First-principles data

monoclinic TiMoW2Ge8 (space group Pm) by PW91 (remark: doubtful: it includes the strain energy of another functional's geometry) -> mixing energy relative to TiMo3Ge8 and TiW3Ge8 in the Pm structure -1.230 meV atom⁻¹